Simulation summary

formula  symmetry  theory  remark  result
Ir4LaZn8  I4/mmm  r²SCAN  -  principal EFG component V_zz at the La site 10.0 ×10²¹ V/m²; η_Q(La) 0.00; abs(C_Q) for La 50.0 MHz; highest La NQR frequency 10.7 MHz
PdRuTa2  P4/mmm  r²SCAN  -  N(E_F) with SOC 0.71 per eV per atom
N4SSr8  F-43m  r²SCAN  -  r2SCAN band gap without spin-orbit coupling 0.82 eV
ClCsO24Se8V4  I4  r2SCAN+U  -  abs(C_Q) for V 3.22 MHz; highest V NQR frequency 0.675 MHz; principal EFG component V_zz at the Cl site -5.79 ×10²¹ V/m²; η_Q(Cl) 0.00; abs(C_Q) for Cl 11.4 MHz; highest Cl NQR frequency 5.72 MHz
P3Sc4  R-3m  r²SCAN  -  optical reflectivity R at 450 nm 39 %; optical reflectivity R at 550 nm 33 %; optical reflectivity R at 633 nm 33 %; optical reflectivity R at 650 nm 43 %
Au8Bi3Ca  R3m  r²SCAN  -  atomic volume 21.5 Å³ per atom
F6MnRa2  P-3m1  r2SCAN+U shifted to the HSE06 gap  -  RI (long-wavelength limit) 1.60; electronic contribution to the dielectric constant 2.57; n(589 nm) 1.61; static electronic birefringence 0.006; Δn(589 nm) 0.006; ν_d 83
MnTaS4  Pmn21  r2SCAN+rVV10  -  average net Bader charge per Mn atom 1.32 e; average net Bader charge per Ta atom 1.99 e; average net Bader charge per S atom -0.83 e
Au2Zn2Zr  Cmcm  r²SCAN  -  formation energy per atom -0.39 eV/atom
AlPt2Sc2  C2/c  r²SCAN  -  reflectance dip wavelength 390 nm; dip reflectance 40 %
BaFe2O12Se4  P2/c  r2SCAN+U  -  bulk modulus 54 GPa
titanium trisulphide  Cmcm  r2SCAN+rVV10 shifted to the HSE06 gap  -  refractive index n_a at 589 nm 3.43; n_b(589 nm) 3.19; refractive index n in the crystallographic c direction at λ = 589 nm 2.63
Au4HfZn5  P4/mmm  r²SCAN  -  occupation n_5d per Hf atom 3.6; barycentre of the filled part of the Hf 5d band referenced to the Fermi energy -1.89 eV; occupation n_5d per Au atom 9.8; barycentre of the filled part of the Au 5d band referenced to the Fermi energy -5.14 eV; occupation n_3d per Zn atom 10; barycentre of the filled part of the Zn 3d band referenced to the Fermi energy -7.78 eV
Sc3RuB7  Cmcm  r²SCAN  -  Sc 3d contribution to N(E_F) in states per eV per Sc atom 0.65; Ru 4d contribution to N(E_F) in states per eV per Ru atom 0.42; B 2p contribution to N(E_F) in states per eV per B atom 0.074
AgCaCu10  Pmmm  r²SCAN  -  optical reflectivity R at 450 nm 57 %; optical reflectivity R at 550 nm 64 %; optical reflectivity R at 633 nm 67 %; optical reflectivity R at 650 nm 67 %
GeMg3N  Pm-3m  r²SCAN  metallic, and in good metals electrons carry most of the heat  ratio of bulk to shear moduli (K/G) 1.77; longitudinal wave velocity 6.64 km/s; speed of sound (transverse waves) 3.77 km/s; v_m 4.19 km/s; Debye temperature θ_D 503 K; lower limit of lattice thermal conductivity 1.3 W/(m·K)
Cl2CoH6N2  C2/m  r2SCAN+U+rVV10  -  formation energy per atom -0.66 eV/atom
AgGeInTe4  I-4  r2SCAN shifted to the HSE06 gap with spin–orbit coupling  -  calculated absorption edge offset above E_g 0.18 eV; direct absorption onset at α = 10 μm⁻¹ 1.78 eV; linear absorption coefficient (direct transitions, 589 nm) 28 per μm; ideal PCE at 0.5 μm absorber thickness (direct transitions only) 27.8 %
GaPd2Sr8  Cm  r²SCAN  -  average net Bader charge per Sr atom 0.96 e; average net Bader charge per Pd atom -2.59 e; average net Bader charge per Ga atom -2.49 e
MnSnS4  P2/m  HSE06  -  calculated minimum direct band gap 1.10 eV; calculated fundamental gap including spin–orbit effects 0.83 eV
In5Ti4Zn2  P2/m  r²SCAN  -  interband ε_2 at 3 eV 12; interband ε_2 at 5 eV 14
AlBi3Te6  Cmc2_1  r2SCAN+rVV10  -  effective hole mass parallel to a 0.39 m_0; hole mass parallel to the c-axis 0.63 m_0; m_h* (∥ b) 2.5 m_0
Fe3GaZr2  P6_3/mmc  r²SCAN  -  average net Bader charge per Zr atom 1.28 e; average net Bader charge per Fe atom -0.60 e; average net Bader charge per Ga atom -0.76 e
C12H14CoN4O6S2  P21/c  r2SCAN+rVV10  -  spontaneous magnetization 0.082 T